| compound | symmetry | case | functional | N_p↑ − N_p↓ in the atom's PAW sphere [electrons] |
|---|---|---|---|---|
| cubic yttrium oxide | - | vacancy-Ge pair (Va_O–Ge_Y), charge -2, spin 1/2, on the Y site with 6 O at a mean 2.28 Å, about C1 symmetry, nucleus: O with 4 Y at 2.19 to 2.32 Å, 3.43 Å from the atom with the most spin | HSE06 | 0.010 |
| monoclinic zirconia | - | Ta-Sc pair (Ta_Zr–Sc_Zr), charge +1, spin 1/2, about C1 symmetry, nucleus: O with 3 Zr at 2.05 to 2.20 Å, 2.71 Å from the atom with the most spin | HSE06 | 0.048 |
| low quartz (silica) | - | S-C pair (S_O–C_Si), charge +1, spin 1/2, about C1 symmetry, nucleus: O with 2 Si at 1.61 Å, 2.88 Å from the atom with the most spin | HSE06 | 0.024 |
| wurtzite AlN | P63mc | Hf on Al's site next to S on N's site, charge 0, spin 1, about C3v symmetry, nucleus: N with 3 Al at 1.84 to 1.86 Å and 1 Hf at 2.10 Å, 2.1 Å from the atom with the most spin, mean of 3 alike | HSE06 | 0.006 |